Calculated properties

zinc-blende indium monoarsenide, substitutional Cr on the In site | r2SCAN+rVV10 with HSE06 band edges (remark: this method missed its lab check on levels) | zero-phonon line for hole capture in charge state 0 0.24 eV | relaxation energy for hole capture in charge state 0 0.12 eV | mean phonon energy of the q → q + 1 hole-capture transition with q = 0 18 meV | lower limit of the Huang-Rhys parameter for hole capture at q = 0 6.5 | classical barrier for nonradiative hole capture in charge state 0 0.03 eV
the aqueous cleavage of the Ga-O bond of GaF2(H2O)-OGa(OH)2(H2O) (a cluster model of Ga2O3) by acid hydrolysis with H3O⁺, 3 further explicit waters, etchant at 1 mol/L, hydrolysis | ωB97M-V/C-PCM//B3LYP-D4 (remark: this method missed its lab check; the change with temperature is unreliable; the metal has fewer neighbors than in many solids, so may react far more easily than its film; the metal may hold too few waters; ωB97M-V's barriers on metals are below measured ones; forms with a further bridge, which can be much lower, were left out) | base-10 logarithm of the per-bond Eyring rate in s⁻¹ at 80 °C and an etchant concentration of 1 mol L⁻¹ 5.8 | base-10 logarithm of the per-bond Eyring rate in s⁻¹ at 160 °C and an etchant concentration of 1 mol L⁻¹ 6.9
Ga-Zn-O in the amorphous phase (Ga:Zn at. ratio 1:1), Ga atom (neighbours O at 1.82, 1.83 and 1.92 Å; nearest metal Ga at 3.11 Å; 1.88 Å from the defect) with the most spin in its sphere at an O vacancy (charge +1; the missing O was bonded to 2 Ga and 1 Zn; nearest metals Ga at 1.9 Å, Ga at 1.9 Å, Ga at 3.5 Å, Ga at 3.6 Å and Zn at 3.6 Å) | LAK on r2SCAN geometries (remark: not checked against measurements; a learned potential made the glass; the structure isn't a minimum in HSE06; the isotropic part lacks core polarization; this form is never the stable one in HSE06) | isotropic average Tr(A)/3 of the ⁶⁹Ga hyperfine tensor 1533 MHz | principal hyperfine parameter Aii(⁶⁹Ga), smallest by absolute value 1468 MHz | ⁶⁹Ga hyperfine tensor eigenvalue of second-largest magnitude 1469 MHz | gallium-69 principal hyperfine parameter A of largest magnitude 1662 MHz
zinc-blende indium monophosphide, interstitial Al | DD-RSH-CAM (remark: a lower state may be missing; this method missed its lab check on levels) | zero-phonon line for hole capture in charge state +2 0.81 eV | relaxation energy for hole capture in charge state +2 0.18 eV | mean phonon energy of the q → q + 1 hole-capture transition with q = +2 28 meV | lower limit of the Huang-Rhys parameter for hole capture at q = +2 6.5 | classical barrier for nonradiative hole capture in charge state +2 0.55 eV | peak photon energy emitted if hole capture by the +2 charge state is radiative 0.63 eV
Q³ α-cristobalite SiO2(101) surface (4.9 SiOH nm⁻²), band of the Si-O stretch of O bonded to Hf and Si (mixed with the Hf-O stretch of O bonded to Hf and Si; one mode per cell) at the reacting site before the step O-HfCl3* + N2H4 → O-HfCl2(NHNH2)* + HCl (earlier: HfCl4 binds at O-H and loses Cl as HCl), in-plane cell area of 1.6 nm² | rev-vdW-DF2 (remark: such values missed their lab check in r2SCAN+rVV10) | ω_harm 998 cm-1
the reaction 1/2 [RhCl3]2(g) + 3 SiH2Cl2(g) → Rh(s) + 3 SiHCl3(g) + 3/2 H2(g) | CCSD(T) with measured sublimation enthalpies | 298 K reaction enthalpy -4.97 eV
the gas-phase dissociation SeO2(OH) → SeO2 + OH | CCSD(T)//ωB97X-D3(BJ) (remark: not checked against measurements) | D_0 0.93 eV
non-crystalline TiO2 with 4.1 surface OH groups per square nanometer, reaction O-H* + MoO2Cl2 → O-MoO2Cl* + HCl at a full inhibitor layer of butanethiol (bound by BuSH + OH* → C4H9S* + H2O; 2.7 per nm²), less one molecule per cell,, A = 1.46 nm², P = 10 Pa | transition-state theory on optB88-vdW//r2SCAN+rVV10 (remark: not checked against measurements; one patch of a glass that a learned potential made; with estimated vibrations) | log10 of the net rate per site in s⁻¹ at 250 °C, ignoring competing reactions 2.0 | log10 of the net rate per site in s⁻¹ at 400 °C, ignoring competing reactions 1.7 | log10 of the net rate per site in s⁻¹ at 550 °C, ignoring competing reactions 1.3
gas-phase reaction Ti(CF3)(OMe)3 → Ti(OMe)3 + CF3 | PBE0-D3(BJ) | bond dissociation enthalpy, ΔH_298 239.8 kJ mol⁻¹ | entropy of reaction at 298 K and 1 bar 212 J/(mol K)
In-Zn-O in the amorphous phase (In:Zn at. ratio 1:5), O atom (neighbours Zn at 1.97 Å (which has 4 O), Zn at 2.02 Å (4 O), Zn at 2.04 Å (4 O), Zn at 2.12 Å (3 O); 2.35 Å from the defect) with the most spin in its sphere at an O vacancy holding two H (charge +1; as two H on metals; the missing O was bonded to 4 Zn; nearest metals Zn at 1.8 Å, Zn at 1.9 Å, Zn at 2.3 Å, Zn at 2.4 Å and Zn at 3.1 Å) | r²SCAN (remark: a learned potential made the glass; the structure isn't a minimum in HSE06; this form is never the stable one in HSE06) | integrated s spin density within the atom's PAW sphere 0.005 electrons | atomic p spin population (PAW sphere) 0.146 electrons
gas-phase reaction Mg(acac)2(C2H4) → Mg(acac)2 + C2H4, acac: acetylacetonato | r2SCAN-D4//PBE0-D3(BJ) (remark: not checked against measurements; a ligand is only loosely held) | bond dissociation enthalpy, ΔH_298 13.0 kJ mol⁻¹
4H-SiC (P63mc), Sn on Si's site next to a vacancy of Si, in the lowest form on its migration path | r²SCAN (remark: a rival form or path lies close; the supercell may bias an open shell's anisotropy; not checked against measurements) | lowest eigenvalue of the elastic dipole tensor in charge state 0 (positive for lattice expansion) -17.1 eV | intermediate eigenvalue of the elastic dipole tensor in charge state 0 (positive for lattice expansion) 1.7 eV | highest principal component of the elastic dipole tensor, P_max (charge state 0, positive for expansion of the host) 12.6 eV